amorphous Al2O3 on an amorphous InGa3Zn2O8 substrate, O vacancy with added 2 H (charge +4; 1.1 Å into the amorphous Al2O3 from the interface; nearest its centre are O at 1.2 Å, Al at 1.5 Å and H at 1.8 Å) in a stack / PBEsol on HSE06 geometries (remark: atoms' shifts narrowly missed their lab check; one small model of the interface; includes a wider rearrangement of the stack; atoms move off their sites; the passivant doesn't stay bonded at the defect) / initial-state Al 2p binding energy shift due to the defect, for a single atom 3.7 Å from the defect centre 0.93 eV / initial-state O 1s binding energy shift due to the defect, for a single atom 3.7 Å from the defect centre 1.21 eV / change in Al 2p binding energy on introducing the defect (initial-state model, single atom, lower in value of 2 kinds of site 4.0 Å from the defect centre) 0.61 eV / initial-state Al 2p core-level shift (CLS) in binding energy due to the defect for a single atom at 4.0 Å from its centre (higher in value of 2 inequivalent sites there) 1.15 eV / initial-state O 1s binding energy shift due to the defect, for a single atom 4.0 Å from the defect centre 0.73 eV / change in O 1s binding energy on introducing the defect (initial-state model, single atom, lower in value of 2 kinds of site 4.8 Å from the defect centre) 1.07 eV